DFT results

the aqueous reaction SiHF(GeH3)2 + H2O → SiHF(OH)(GeH3) + GeH4, undissociated molecules at 1 mol/L in pure water, no explicit solvent
functional: PBE0-D3(BJ)/SMD//B3LYP-D4
remark: checked against only a few measurements
Gibbs energy of reaction at 25 °C: -80.4 kJ/mol

pair of neutral F and Se atoms in vacuum, lowest electronic state found, spin-unrestricted
functional: scalar-relativistic r2SCAN
net number of unpaired spins (0.45 Å apart): 1
net number of unpaired spins (0.5 Å apart): 1
net number of unpaired spins (0.6 Å apart): 1
net number of unpaired spins (0.7 Å apart): 1
net number of unpaired spins (0.8 Å apart): 1
net number of unpaired spins (0.9 Å apart): 1

an isolated pair of neutral He and Cl atoms, lowest electronic state found, relative to the separate atoms
functional: scalar-relativistic r2SCAN
remark: not checked against measurements
interaction energy (0.6 Å apart): 67.70 eV
interaction energy (0.7 Å apart): 40.03 eV
interaction energy (0.8 Å apart): 25.21 eV
interaction energy (0.9 Å apart): 17.09 eV
interaction energy (1 Å apart): 11.96 eV
interaction energy (1.1 Å apart): 8.457 eV

methylated a-SiO₂ representing SiOCH, with surface densities of 2.8 nm⁻² for Si-CH₃ and 1.4 nm⁻² for OH, reaction APTES → C9H22NO3Si* + H* (by N-H scission, opening one of the surface's Si-O bonds; APTES = (3-aminopropyl)triethoxysilane), 1.45 nm² cell
functional: rev-vdW-DF2//r2SCAN+rVV10
remark: not checked against measurements; one patch of a glass that a learned potential made; the slab may have a lower form
reaction energy (from the separated reactants to the adsorbed products): -0.65 eV

S adatom defect in free-standing monolayer MoSe₂ (2H phase)
functional: HSE06
remark: such sites, shapes and spins missed their lab check
net spin moment (charge 0): 0.0 μB
distance from the S atom to its nearest neighbour, Se (charge 0): 2.08 Å
height of the S atom above the sheet's outer atomic plane (charge 0): 1.99 Å
Bader charge of the S atom (charge 0): -0.39 e
net spin moment (charge -1): 1 μB
distance from the S atom to its nearest neighbour, Se (charge -1): 2.10 Å

amorphous In-Ga-Zn-O (In:Ga:Zn = 5:1:3), O atom (bonded to 3 In; 3.38 Å from the defect) at an O vacancy (charge +2; the missing O was bonded to 3 In; nearest metals In at 2.3 Å, In at 2.6 Å, In at 2.6 Å, Zn at 2.9 Å and In at 2.9 Å)
functional: r2SCAN
remark: such values missed their lab check; a learned potential made the glass
quadrupole coupling C_Q of ¹⁷O: 3.88 MHz
field-gradient asymmetry η: 0.40

adsorbed Br₂ on amorphous HfO₂ at an OH coverage of 6.7 groups per nm², coverage 0.84 per nm², intact
functional: r2SCAN+rVV10
remark: one small patch, and a learned potential made the glass
deformation energy of the surface: 0.15 eV
deformation energy of the adsorbate: 0.08 eV
interaction energy of the deformed adsorbate and surface: -1.07 eV
nonlocal dispersion term of the adsorption energy: -0.32 eV
zero-point energy change on adsorption: 0.02 eV
highest harmonic wavenumber of the adsorbate: 247 cm-1

amorphous In-Ga-Zn oxide (In:Ga:Zn = 2:1:1), Ga atom (bonded to 4 O; 2.52 Å from the defect) at an O vacancy holding one H (charge +1; as H on metal; the missing O was bonded to 2 In, 1 Ga and 1 Zn; nearest metals In at 2.1 Å, Zn at 2.2 Å, In at 2.2 Å, Ga at 2.5 Å and Zn at 3.0 Å)
functional: r2SCAN
remark: not checked against measurements; a learned potential made the glass; without the cell's charged background, about 0.2 eV higher per unit of positive charge; with the core hole its sign may differ
initial-state Ga 1s binding-energy shift (relative to its element's mean in the defect-free film): 0.63 eV
initial-state Ga 1s binding-energy shift (relative to the same atom without the defect): 0.30 eV

the reaction P2* → 2 P* on Si-terminated IrSi(011) (axes b < a < c)
functional: harmonic transition-state theory on rev-vdW-DF2
remark: this method missed its lab check on barriers
log10 of the forward rate constant in s⁻¹ (200 °C): 4.0
log10 of the forward rate constant in s⁻¹ (300 °C): 5.5
log10 of the forward rate constant in s⁻¹ (400 °C): 6.6
log10 of the backward rate constant in s⁻¹ (300 °C, per site at unit coverages): 10.1

gas-phase reaction Cr(CO)5(OH2) → Cr(CO)5 + H2O
functional: ωB97M-V//PBE0-D3(BJ)
remark: this method missed its lab check; a structure keeps a stray imaginary mode
bond dissociation enthalpy at 298 K: 70.4 kJ/mol
Gibbs energy of reaction at 298 K and 1 bar: 33 kJ/mol
Gibbs energy of reaction at 500 K and 1 bar: 7 kJ/mol
Gibbs energy of reaction at 700 K and 1 bar: -19 kJ/mol

anatase titanium dioxide [I4₁/amd], manganese dopant on a titanium site (MnTi), in its lowest form at each charge
functional: r2SCAN
remark: one charge would lose its carrier to a band; not checked against measurements
transition level above valence band (-1/-2): 2.63 eV
pressure coefficient of the transition level's height above the valence band (-1/-2): 31 meV/GPa
pressure coefficient of the transition level's depth below the conduction band (-1/-2): -35 meV/GPa

amorphous gallium-zinc oxide (1:1 Ga:Zn), Zn atom (bonded to 4 O; to 5 O without the defect; 2.61 Å from the defect) at interstitial H (charge -1; as a hydroxyl; nearest metals Ga at 2.2 Å, Ga at 2.4 Å, Zn at 2.4 Å, Zn at 2.6 Å and Zn at 2.7 Å)
functional: r2SCAN
remark: such values missed their lab check; a learned potential made the glass; metals trap two of the electrons, and in HSE06 such forms are almost never as stable as charge +1; includes a lasting rearrangement of the glass
quadrupole coupling C_Q of ⁶⁷Zn: 15.4 MHz
field-gradient asymmetry η: 0.18

perovskite cell of 8 SrHfO₃ units with co-substitution of 1 Hf by Mg and 2 Sr by La, lowest arrangement found, stress-free, space group P1, pseudocubic axes a ≤ b ≤ c
functional: PBEsol
remark: the same calculation in r2SCAN+rVV10 missed its lab check
soft-mode frequency along a: 135 cm-1
soft-mode frequency along b: 146 cm-1
soft-mode frequency along c: 227 cm-1
soft-mode share of the ionic permittivity along a: 0.12
soft-mode share of the ionic permittivity along b: 0.12
soft-mode share of the ionic permittivity along c: 0.10

2H-WSe₂ (P63/mmc) substitutionally doped with vanadium to 3.2×10²⁰ cm⁻³ (2% of the tungsten sites), bulk layered crystal, periodic array of neutral dopants, at the undoped r2SCAN+rVV10 lattice, no spin-orbit coupling
functional: r2SCAN on r2SCAN+rVV10 geometries
remark: the same calculation in HSE06 missed its lab check
calculated change in the band gap on doping (between the host-like band edges): -0.032 eV

clean Ru(0001), band of the N-H stretch of NH bonded to C and Ru (one mode per cell) at the reacting site after the step aniline → NHPh* + H* (aniline dissociates at a bond to H), 1.0 nm² cell
functional: rev-vdW-DF2
remark: not checked against measurements; the product may have lower forms
infrared intensity (per cell, field normal to the surface): 0.3 km/mol

gas-phase dissociative ionization e⁻ + GaMe2(NSi2H6) → GaMe2 + NSi2H6⁺ (rearranged) + 2 e⁻
functional: B2GP-PLYP-D3(BJ)//ωB97X-D3(BJ)
remark: not checked against measurements
thermochemical threshold energy at 0 K: 10.12 eV

gaseous PFBr2, name: dibromofluorophosphine
functional: ωB97X-D3(BJ)
P-F distance: 1.585 Å
P-Br distance (center to ligand): 2.206 Å
Br-P-Br angle: 100 degrees
Br-P-F angle: 99 degrees

gas-phase reaction TaCl3 → TaCl2 + Cl
functional: a collision-limit estimate on r2SCAN-D4//PBE0-D3(BJ)
remark: not checked against measurements; a ground state's spin is unsure
log10 of an upper bound on the high-pressure rate constant in s⁻¹ (200 °C): -35.3
log10 of an upper bound on the high-pressure rate constant in s⁻¹ (300 °C): -26.3
log10 of an upper bound on the high-pressure rate constant in s⁻¹ (400 °C): -19.9

C_Ta in TaSi₂(101̄2) (Si-terminated, site depth 1.2 Å), C relaxes off the site
functional: rev-vdW-DF2
remark: this method missed its lab check on pure metals; metastable, as the impurity lies lower away from the site
substitution energy (C taken from gaseous CH4 minus 2 H2, Ta returned to solid Ta): 4.61 eV

β-Si3N4(0001) with 6.0 NH2 and 6.0 NH per nm², band of the N-H stretch of weakly hydrogen-bonded NH bonded to two Si (2 modes per cell) at the reacting site before the step N-H* + MoF6 → N-MoF5* + HF, 1.5 nm² cell
functional: PBEsol
remark: not checked against measurements
infrared intensity (per cell, field normal to the surface): 37 km/mol

Al (aluminum) [Fm3̄m], isolated [100] wire in vacuum, 0.55 nm in diameter,, 6 atoms per repeat
functional: PBEsol on rescaled r2SCAN geometries
remark: this method missed its lab check on elements' work functions; partly reconstructed from the ideal cut
work function: 3.77 eV

gaseous GaEt2Cl⁺, doublet, cation of: chlorodiethylgallium
functional: ωB97X-D3(BJ)
zero-point energy: 3.536 eV

SiH3N(C(CH3)(NCH(CH3)2))(CH(CH3)2) adsorbed on Co/Si-terminated CoSi(100)
functional: rev-vdW-DF2
remark: some starts fell apart, so it may be short-lived
zero-point energy change on adsorption: 0.01 eV
net Bader charge on the adsorbate: -0.20 e
work function change on adsorption (one adsorbate per 1.56 nm²): -1.06 eV
highest harmonic wavenumber of the adsorbate: 3094 cm-1

O interstitial in amorphous In-Ga-Zn-O (In:Ga:Zn = 4:1:1), at a site where it rests at charge 0 as a peroxide ion, with O bonded to In at 2.12 Å, Ga at 2.18 Å, and O bonded to Zn at 1.97 Å, In at 2.12 Å
functional: r2SCAN
remark: a learned potential made the glass; not checked against measurements, and a related check on crystals missed; the RPA puts such levels lower in energy; one site in one model; includes a lasting rearrangement of the glass
transition level below conduction band (0/-2): 0.95 eV

ordered Hf₀.₅Zr₀.₅O₂ [Pc], titanium dopant on a hafnium site (TiHf), polar orthorhombic phase, Hf and Zr in alternate (001) planes, charge -2, spin 1, about C1 symmetry, nucleus: Zr with 7 O at 2.05 to 2.34 Å, 3.38 Å from the atom with the most spin
functional: HSE06
remark: hardly checked against measurements for such a metal; the isotropic part is numerically unsure by about 3 MHz; the isotropic part lacks core polarization
principal ⁹¹Zr hyperfine value (smallest in size): 1.08 MHz
principal ⁹¹Zr hyperfine value (middle in size): 1.59 MHz
principal ⁹¹Zr hyperfine value (largest in size): 1.81 MHz

K₂SrIn₇ [Cmcm], r2SCAN structure, axes a < b < c
functional: r2SCAN + Boltzmann transport with a constant mean free path
remark: not checked against measurements
transverse orbital magnetoresistance Δρ/ρ (averaged over three axes, with field times mean free path at 100 T nm): 3.7 %
transverse orbital magnetoresistance Δρ/ρ (averaged over three axes, with field times mean free path at 1000 T nm): 53 %
longitudinal orbital magnetoresistance Δρ/ρ (averaged over three axes, with field times mean free path at 100 T nm): 1.7 %
longitudinal orbital magnetoresistance Δρ/ρ (averaged over three axes, with field times mean free path at 1000 T nm): 16 %

Si (silicon) [Fd3̄m], Tl_Si at the (111) intrinsic stacking fault, charge -1, relative to its site in the bulk
functional: r2SCAN (VASP)
remark: not checked against measurements
site energy (0.4 Å from the fault's middle, in hexagonal stacking): -0.120 eV
site energy (2.8 Å from the fault's middle, in hexagonal stacking): -0.083 eV
site energy (3.6 Å from the fault's middle, in cubic stacking): -0.026 eV
site energy (5.9 Å from the fault's middle, in cubic stacking): 0.006 eV
site energy (9.8 Å from the fault's middle, in cubic stacking): -0.001 eV

wurtzite gallium nitride [P6₃mc], gallium–nitrogen divacancy (VGa–VN), in its lowest form at each charge
functional: HSE06
remark: not checked against measurements
change in formation energy at a hydrostatic volume change of -1.5% (charge 0): 144 meV
change in formation energy at a hydrostatic volume change of +1.5% (charge 0): -163 meV
change in formation energy at -2% biaxial strain in the (001) plane (charge 0): 217 meV
change in formation energy at +2% biaxial strain in the (001) plane (charge 0): -414 meV
change in formation energy at -1% strain under uniaxial stress along [100] in the most favourable orientation (charge 0): 36 meV
change in formation energy at +1% strain under uniaxial stress along [100] in the most favourable orientation (charge 0): -86 meV

Rh(CH₂CHCHCH₂)(ads) on Rh(211)
functional: RPBE//rev-vdW-DF2
remark: the same calculation in rev-vdW-DF2 missed its lab check
formation energy (against Rh(s), CH4(g) and H2(g)): 3.73 eV

short-circuited thin-film capacitor of (001)-oriented P4mm KNbO₃ contacted by the NiO₂ planes of two LaNiO₃(001) electrodes, 17 cation planes thick, ending in KO, cubic perovskite LaNiO3 strained to fit the film, abrupt single-domain model, at the interface that the polarization points away from
functional: r2SCAN+rVV10
remark: not checked against measurements
areal density of contacts from the film's O to the electrode's Ni: 6.3 per nm²
shortest length of contacts from the film's O to the electrode's Ni: 1.78 Å
mean length of contacts from the film's O to the electrode's Ni: 1.78 Å
areal density of contacts from the film's K to the electrode's O: 25.4 per nm²
shortest length of contacts from the film's K to the electrode's O: 2.85 Å
mean length of contacts from the film's K to the electrode's O: 2.85 Å

LuHCl [R3̄m], r2SCAN structure
functional: HSE06 + Boltzmann transport with a constant relaxation time
remark: the same calculation in r2SCAN missed its lab check on Hall coefficients for a constant mean free path; without dispersion, so weakly bound layers or chains may lie too far apart; a component's sign depends on the scattering that is assumed; so anisotropic that a polycrystal's value can lie far from the mean
ordinary weak-field Hall coefficient at 295 K (negative if electron-like) (field along a): -42.8 ×10⁻¹⁰ m³/C
ordinary weak-field Hall coefficient at 295 K (negative if electron-like) (field along c): 70.6 ×10⁻¹⁰ m³/C
ordinary weak-field Hall coefficient at 295 K (negative if electron-like) (averaged over directions): -5.03 ×10⁻¹⁰ m³/C

first transition state in the aqueous cleavage of the B-O bond of [B(OH)2F-OSiH3]⁻ (a cluster model of borosilicate glass) by OH⁻, 3 further explicit waters, etchant at 1 mol/L, dissociative path; at this point: B-O breaks
functional: ωB97M-V/SMD//B3LYP-D4
remark: continuum solvation is poor at so high a charge
B-O Wiberg bond order (bond to the leaving group): 0.27
intrinsic atomic orbital charge on the central B: 0.90 e
intrinsic atomic orbital charge on the leaving O: -1.00 e